Crystal & Case & Theory & Remark & Ionisation energy (polarization's positive face) [eV] & Ionisation energy (polarization's negative face) [eV] & Electron affinity (polarization's positive face) [eV] & Electron affinity (polarization's negative face) [eV] & Computed band gap (counting any surface states) [eV] \\
\hline
free-standing (100) slab of polar orthorhombic (Pca21) Hf₀.₅Zr₀.₅O₂ with 6 cation layers & alternating hafnium and zirconium planes, polar along c, strained -1.5% in both in-plane directions, both faces bare & HSE06 on r²SCAN+rVV10 geometries & not checked against measurements; the k-mesh can miss a band edge & 8.27 & 8.46 & 3.16 & 3.36 & 5.11 \\